CaYAlSi (Amm2) was studied in PBEsol, where its crystallographic density D_x equals 3.22 g/cc, its energy above the convex hull of competing phases equals 90 meV atom⁻¹ and its DOS(E_F) equals 0.80 per eV per atom. tetragonal calcium magnesium selenide Ca3Mg2Se5 (I-4) was studied in r2SCAN+rVV10, where its crystallographic density D_x equals 3.97 g/cc, its energy above the convex hull of competing phases equals 30 meV atom⁻¹ and its E_coh equals 4.34 eV per atom. Within r2SCAN+rVV10, Gd2YO3ClF2 (P-3m1) is found to have a crystallographic density D_x of 6.22 g/cc, an energy above the convex hull of competing phases of 52 meV atom⁻¹ and an E_coh of 6.64 eV per atom. Within r2SCAN+rVV10, Sr6Ga2As2Se5 (R-3m) is found to have a crystallographic density D_x of 4.75 g/cc, an energy above the convex hull of competing phases of 34 meV atom⁻¹ and an E_coh of 4.31 eV per atom. Within r2SCAN+rVV10, monoclinic Sr3As4Te3 (P2/c) is found to have a crystallographic density D_x of 4.96 g/cc, an energy above the convex hull of competing phases of 23 meV atom⁻¹ and an E_coh of 3.76 eV per atom. cubic Bi3O4Cl (I23) was studied in r2SCAN, where its crystallographic density D_x equals 7.93 g/cc, its energy above the convex hull of competing phases equals 51 meV atom⁻¹ and its E_coh equals 3.74 eV per atom. rhombohedral Zr13C8Se8 (R-3m) was studied in r2SCAN, where its crystallographic density D_x equals 6.24 g/cc, its energy above the convex hull of competing phases equals 55 meV atom⁻¹, its E_coh equals 6.60 eV per atom and its DOS(E_F) equals 0.18 per eV per atom. Within r2SCAN+rVV10, monoclinic Li2MgSiTe2Se2 (C2) is found to have a crystallographic density D_x of 3.79 g/cc and an E_coh of 3.44 eV per atom. Within r2SCAN, orthorhombic ruthenium platinum boride Ru7PtB16 (Imm2) is found to have a crystallographic density D_x of 8.19 g/cc, an energy above the convex hull of competing phases of 59 meV atom⁻¹, an E_coh of 6.43 eV per atom and a DOS(E_F) of 0.29 per eV per atom. Within r2SCAN+rVV10, tetragonal ordered ZnGa2Se2.4S1.6 (I-4) is found to have a crystallographic density D_x of 4.74 g/cc, an energy above the convex hull of competing phases of 13 meV atom⁻¹ and an E_coh of 3.54 eV per atom. Within r2SCAN, monoclinic niobium oxide Nb2O5 (C2) is found to have a crystallographic density D_x of 4.50 g/cc and an E_coh of 6.70 eV per atom. Experiment gives Nb2O5 (phase not stated) a density of 4.6 g/cm³ (given as specific gravity) and a cohesive energy of 6.79 eV per atom. triclinic CsRe8Te8Se8Cl31 (P1) was studied in HSE06+D3, where its crystallographic density D_x equals 4.81 g/cc. Within r2SCAN, cubic hafnium ruthenium telluride HfRuTe (F-43m) is found to have a crystallographic density D_x of 11.02 g/cc, an energy above the convex hull of competing phases of 65 meV atom⁻¹ and an E_coh of 5.70 eV per atom. Within r2SCAN, monoclinic barium platinum oxide Ba3Pt2O7 (Cc) is found to have a crystallographic density D_x of 7.80 g/cc, an energy above the convex hull of competing phases of 85 meV atom⁻¹, an E_coh of 4.96 eV per atom and a DOS(E_F) of 0.23 per eV per atom. Experiment gives Ba3Pt2O7 (hexagonal, P-62c) a density of 7.99 g/cm³. Within r2SCAN, cubic Hf4C3N (Pm-3m) is found to have a crystallographic density D_x of 12.93 g/cc, an energy above the convex hull of competing phases of 2 meV atom⁻¹, an E_coh of 7.98 eV per atom and a DOS(E_F) of 0.16 per eV per atom. monoclinic Mg7Hg7ZnMoSe8S8 (Pm) was studied in r2SCAN+rVV10, where its crystallographic density D_x equals 5.39 g/cc, its energy above the convex hull of competing phases equals 195 meV atom⁻¹, its E_coh equals 3.02 eV per atom and its DOS(E_F) equals 0.05 per eV per atom. Within r2SCAN+U, CuBe3AlO5 (P63mc) is found to have a crystallographic density D_x of 4.10 g/cc and an energy above the convex hull of competing phases of 5 meV atom⁻¹. Within r2SCAN, monoclinic beryllium scandium aluminum oxide Be2Sc2Al4O11 (C2/c) is found to have a crystallographic density D_x of 3.69 g/cc and an E_coh of 6.49 eV per atom. monoclinic strontium silver sulfide Sr3Ag9S8 (Pc) was studied in r2SCAN, where its crystallographic density D_x equals 5.55 g/cc, its energy above the convex hull of competing phases equals 45 meV atom⁻¹, its E_coh equals 3.52 eV per atom and its DOS(E_F) equals 0.55 per eV per atom. Within r2SCAN, Li15Au4 (I-43d) is found to have a crystallographic density D_x of 4.76 g/cc, an energy above the convex hull of competing phases of -10 meV atom⁻¹, an E_coh of 2.31 eV per atom and a DOS(E_F) of 0.27 per eV per atom. Within r2SCAN, triclinic Sr7LaFeNb15O48 (P1) is found to have a crystallographic density D_x of 5.21 g/cc, an energy above the convex hull of competing phases of 13 meV atom⁻¹ and an E_coh of 6.60 eV per atom. orthorhombic nickel palladium telluride NiPd2Te2 (Ibam) was studied in r2SCAN, where its crystallographic density D_x equals 9.36 g/cc, its energy above the convex hull of competing phases equals 21 meV atom⁻¹, its E_coh equals 3.78 eV per atom and its DOS(E_F) equals 0.52 per eV per atom. monoclinic BaCa2B12O21 (Pm) was studied in r2SCAN, where its crystallographic density D_x equals 3.77 g/cc and its E_coh equals 6.69 eV per atom. Within r2SCAN, orthorhombic RbKHfO2(O2) (Pca2_1) is found to have a crystallographic density D_x of 5.10 g/cc, an energy above the convex hull of competing phases of 41 meV atom⁻¹ and an E_coh of 5.10 eV per atom. Within SCAN, orthorhombic Ba4Sb2O (Cmcm) is found to have a crystallographic density D_x of 5.27 g/cc. Within r2SCAN, orthorhombic strontium aluminum sulfide SrAl2S4 (Cccm) is found to have a crystallographic density D_x of 2.25 g/cc, an energy above the convex hull of competing phases of 762 meV atom⁻¹ and an E_coh of 3.91 eV per atom. triclinic NaGeS2 (P-1) was studied in r2SCAN, where its crystallographic density D_x equals 2.69 g/cc, its energy above the convex hull of competing phases equals 2 meV atom⁻¹ and its E_coh equals 3.55 eV per atom. Within r2SCAN, CuAu6Al2 (Fmmm) is found to have a crystallographic density D_x of 14.89 g/cc, an energy above the convex hull of competing phases of 8 meV atom⁻¹, an E_coh of 3.74 eV per atom and a DOS(E_F) of 0.26 per eV per atom. Within r2SCAN+rVV10, tetragonal K2Li4SrGe24P24 (P4/m) is found to have a crystallographic density D_x of 3.62 g/cc, an energy above the convex hull of competing phases of 32 meV atom⁻¹ and an E_coh of 3.71 eV per atom. Within r2SCAN, scheelite LiYF4 is found to have a crystallographic density D_x of 4.00 g/cc, an energy above the convex hull of competing phases of -10 meV atom⁻¹ and an E_coh of 5.59 eV per atom. Experiment gives LiYF4 (I41/a) a density of 3.99 g/cm³ (scheelite). Within r2SCAN, ε-FeSi (P2_13) is found to have a crystallographic density D_x of 6.36 g/cc, an E_coh of 4.94 eV per atom and a DOS(E_F) of 0.326 per eV per atom. In experiments on it, the density is 6.1 g/cm³. monoclinic Zr3PbC2Bi (P2/m) was studied in r2SCAN, where its crystallographic density D_x equals 8.34 g/cc, its E_coh equals 6.09 eV per atom and its DOS(E_F) equals 0.231 per eV per atom.